Computed values

cadmium tin oxide CdSnO2 (Imma) by r²SCAN+rVV10 (remark: doubtful) -> electron effective mass 0.80 mₑ
GePb2O6 (C222) by PBE+U -> electron effective mass 0.35 mₑ